DFT results

hcp Pd (P63/mmc), (10-10) surface, 4.8 Å film
functional: r²SCAN
mean density of states in a window of roughly ±0.2 eV centred on E_F: 1.716 states/eV per atom

Ta4N5 (I4/m), (001) surface plane, slab thickness = 6.4 Å
functional: PBE
mean density of states in a window of roughly ±0.2 eV centred on E_F: 0.324 states/eV per atom

InSb3Te6 (Cm)
functional: r2SCAN+D3(BJ)
remark: doubtful
mean density of states in a window of roughly ±0.2 eV centred on E_F: 0.060 states/eV per atom

Ti (Fm-3m), (001) surface plane, slab thickness = 14.2 Å
functional: r²SCAN
mean density of states in a window of roughly ±0.2 eV centred on E_F: 1.837 states/eV per atom

CsCl-type AlNi, (110) surface plane, slab thickness = 4.1 Å
functional: LDA
mean density of states in a window of roughly ±0.2 eV centred on E_F: 0.701 states/eV per atom

TaNbC2 (R-3m), (11-20) surface, 6.2 Å film
functional: LDA
mean density of states in a window of roughly ±0.2 eV centred on E_F: 0.398 states/eV per atom

B31 NiSi
functional: vdW-DF-C09
mean density of states in a window of roughly ±0.2 eV centred on E_F: 0.286 states/eV per atom

AgAl (P-6m2)
functional: PBEsol
mean density of states in a window of roughly ±0.2 eV centred on E_F: 0.247 states/eV per atom
mean Fermi velocity ⟨v_F⟩: 10.16 10⁵ m/s

Fe, (001)-oriented slab, ~10 Å thick
functional: PBE
mean density of states in a window of roughly ±0.2 eV centred on E_F: 1.160 states/eV per atom
spin polarization near the Fermi level: -12.43 %
largest atomic spin magnetic moment: 2.920 Bohr magnetons

TaSiC2 (P63mc)
functional: vdW-DF-cx
mean density of states in a window of roughly ±0.2 eV centred on E_F: 0.335 states/eV per atom

Pd2LiBi (P4/mmm), (110) surface plane, slab thickness = 9.7 Å
functional: PBEsol
mean density of states in a window of roughly ±0.2 eV centred on E_F: 0.361 states/eV per atom

RuPt (P-6m2), (11-20) surface plane, slab thickness = 8.2 Å
functional: vdW-DF-cx
mean density of states in a window of roughly ±0.2 eV centred on E_F: 1.448 states/eV per atom

bcc In
functional: LDA
mean density of states in a window of roughly ±0.2 eV centred on E_F: 0.471 states/eV per atom
mean Fermi velocity ⟨v_F⟩: 14.40 10⁵ m/s

CoCuAl2 (P4/mmm), (110) surface plane, slab thickness = 8.2 Å
functional: vdW-DF-cx
mean density of states in a window of roughly ±0.2 eV centred on E_F: 0.524 states/eV per atom
spin polarization near the Fermi level: -8.39 %
largest atomic spin magnetic moment: 0.428 Bohr magnetons

PbSi2Ge3 (Imm2), (010) surface plane, slab thickness = 12.2 Å
functional: AM05
mean density of states in a window of roughly ±0.2 eV centred on E_F: 0.250 states/eV per atom

VNiSi (F-43m), (110) surface plane, slab thickness = 3.8 Å
functional: PBE
remark: doubtful
mean density of states in a window of roughly ±0.2 eV centred on E_F: 0.342 states/eV per atom
spin polarization near the Fermi level: 62.65 %

fluorite-type Al2Cu
functional: r2SCAN+D3(BJ)
mean density of states in a window of roughly ±0.2 eV centred on E_F: 0.269 states/eV per atom
mean Fermi velocity ⟨v_F⟩: 11.86 10⁵ m/s

ZrSnS2Se2 (Pm), 2D sheet, thickness of 3 layers
functional: PBE+D3(BJ)
mean density of states in a window of roughly ±0.2 eV centred on E_F: 0.170 states/eV per atom

ordered FeTe0.5Se0.5 (R-3m)
functional: PBEsol
remark: doubtful
mean density of states in a window of roughly ±0.2 eV centred on E_F: 1.176 states/eV per atom
mean Fermi velocity ⟨v_F⟩: 2.294 10⁵ m/s

TaWGe2Si2 (Amm2)
functional: PBEsol
mean density of states in a window of roughly ±0.2 eV centred on E_F: 0.250 states/eV per atom

PbBi, (110)-oriented slab, parent-cubic {100} orientation, thickness of about 12 Å, with replacement of the outermost lead by zinc
functional: PBEsol
remark: doubtful
mean density of states in a window of roughly ±0.2 eV centred on E_F: 0.586 states/eV per atom

AgIn (C2/m)
functional: vdW-DF-C09
mean density of states in a window of roughly ±0.2 eV centred on E_F: 0.328 states/eV per atom
mean Fermi velocity ⟨v_F⟩: 11.94 10⁵ m/s

ordered NiGe0.5Si0.5 (P2_1/m)
functional: PBEsol
mean density of states in a window of roughly ±0.2 eV centred on E_F: 0.267 states/eV per atom

TaN (P-62m), (10-10) surface, 6.0 Å film
functional: PBE
mean density of states in a window of roughly ±0.2 eV centred on E_F: 0.564 states/eV per atom

fluorite-type CoSi2, (111) surface plane, slab thickness = 15.5 Å
functional: PBEsol
mean density of states in a window of roughly ±0.2 eV centred on E_F: 0.465 states/eV per atom

Si3C (Imm2), (110) surface, 6.5 Å film
functional: LDA
mean density of states in a window of roughly ±0.2 eV centred on E_F: 0.272 states/eV per atom

Ni2AuAg (C2/m)
functional: LDA
mean density of states in a window of roughly ±0.2 eV centred on E_F: 1.215 states/eV per atom
mean Fermi velocity ⟨v_F⟩: 2.688 10⁵ m/s
spin polarization near the Fermi level: -61.43 %
largest atomic spin magnetic moment: 0.403 Bohr magnetons

RuCuAl4 (I422), (100) surface plane, slab thickness = 11.9 Å
functional: PBEsol
mean density of states in a window of roughly ±0.2 eV centred on E_F: 0.518 states/eV per atom

ZrTi2N3 (Immm)
functional: PBEsol
mean density of states in a window of roughly ±0.2 eV centred on E_F: 0.400 states/eV per atom

fluorite-type NiSi2, (111) surface plane, slab thickness = 12.4 Å
functional: r²SCAN
mean density of states in a window of roughly ±0.2 eV centred on E_F: 0.267 states/eV per atom

La3Sc (P6_3/mmc)
functional: PBE
mean density of states in a window of roughly ±0.2 eV centred on E_F: 1.422 states/eV per atom

VWGe2Si2 (Cmmm), (010) surface plane, slab thickness = 16.1 Å
functional: PBEsol
mean density of states in a window of roughly ±0.2 eV centred on E_F: 0.488 states/eV per atom